Calculated properties

Within r²SCAN molecular dynamics, one impact of a neutral 25 eV Ar atom on WSe2 monolayer (impacting along the normal, in-plane distances 0.51 Å from the uppermost Se and 1.48 Å from W 1.7 Å below the top, at 0 K) (remark: one trajectory, not a mean) is found to have a final kinetic energy Ek of the atoms left behind after a 373 fs simulation of 4.94 eV, a potential energy change at the end of the simulation (373 fs) of 11.91 eV and an energy dissipated by the damping representing the surrounding solid by the end of the 373 fs run of 1.08 eV.
Within r²SCAN, hydrogen-doped anatase TiO2 (I41/amd), 1.56% O-site substitution, 9.1×10²⁰ cm⁻³ (periodic dopants in the neutral charge state, lattice vectors of the r2SCAN-relaxed undoped host, spin-orbit effects omitted) (remark: not checked against measurements) is found to have a Fermi level relative to the conduction band minimum of 0.302 eV.
2H-MoS2 (P63/mmc) substitutionally doped with bromine to 3.7×10²⁰ cm⁻³ (1% of the sulfur sites) (bulk layered, fixed cell of the undoped crystal (r2SCAN+rVV10), periodic neutral dopants, mirror-only m site, SOC excluded) was studied in TASK on r²SCAN+rVV10 geometries (remark: not checked against measurements; another form is close in energy, and other methods may prefer it), where its energy of the conduction valley at K relative to the valley between Γ and K (undoped host) equals -0.072 eV and its change on doping in the energy of the conduction valley at K relative to the valley between Γ and K equals 0.007 eV.
the gas-phase formation of RuHCl3 and Al(CH3)2Cl from RuCl4 and AlH(CH3)2 via ligand exchange was studied in PBE0-D3(BJ)//ωB97X-D3(BJ) (remark: not checked against measurements; a ground state's spin is unsure), where its H(products) − H(reactants) at 298 K equals -152.2 kJ mol⁻¹.
O-deficient site (V_O) with added N close to the a-HfO2/a-In2O3 interface (2.0 Å from interface 1 on the amorphous HfO2 side) was studied in HSE06 (remark: one site in one model; a lower state of another sort isn't counted; a lower structure may be missing; the passivant doesn't stay bonded at the defect; includes a wider rearrangement of the stack; not checked against measurements), where its ΔE_pass relative to N2 molecules, EF at mid-gap of a-In2O3 (negative = exothermic) equals 0.03 eV and its DFT reaction energy of NH3 passivation with 3/2 H2 by-product, EF at mid-gap in amorphous In2O3 (negative values exothermic) equals 1.14 eV.
A Zn atom (neighbours O at 1.92, 1.96, 1.99 and 2.10 Å; nearest metal Zn at 2.77 Å; 4.54 Å from the defect) at an O vacancy with one H 3.4 Å away (charge 0; as H on metal; the missing O was bonded to 1 Ga and 3 Zn; the metals nearest to the vacant site are Ga at 1.6 Å, Zn at 1.9 Å, Zn at 2.4 Å, Zn at 2.5 Å and Zn at 3.3 Å) in amorphous Ga-Zn-O with Ga:Zn = 1:5 was studied in r²SCAN (remark: a learned potential made the glass; the structure isn't a minimum in HSE06; this form is never the stable one in HSE06), where its s contribution to the local spin moment in the PAW sphere equals 0.002 electrons, its p-orbital spin population in the atom's PAW sphere equals 0.003 electrons and its atomic d spin population ρd within the PAW radius equals 0.003 electrons.
Within r²SCAN+rVV10, a wurtzite Al0.67Sc0.33N(0001) capacitor with short-circuited Mo(110) electrodes (8 cation planes thick, ordered alloy with zigzag chains of the rarer cation, bcc Mo strained to fit the film, abrupt single-domain model, with Hf in place of all the outermost cations at its top interface, polarized away from the top interface, at the interface that the polarization points away from) (remark: not checked against measurements) is found to have a distance along the interface normal from the film's last cations to the 1st electrode layer of 2.69 Å, a buckling of the first electrode layer of 0.29 Å, a QTAIM charge per unit area on the closer half of the electrode of 2.29 e/nm², a mean N Bader charge (outermost N sites of the film) of -1.65 e and a maximum vertical offset Δz of the film's N from its outermost cations (positive toward the electrode) of 1.25 Å.
a wurtzite-type Al0.86B0.14N(0001) capacitor with N-terminated TiN(111) electrodes at zero bias (monodomain ordered-alloy slab of 8 cation planes, minority cations forming zigzag chains, NaCl-structure TiN strained to be commensurate with the slab) was studied in TASK on r²SCAN+rVV10 geometries (remark: not checked against measurements; an electrode reconstructed; an interface reacted), where its through-thickness electric field in the film (positive along P, negative against it) equals 0.2 MV/cm.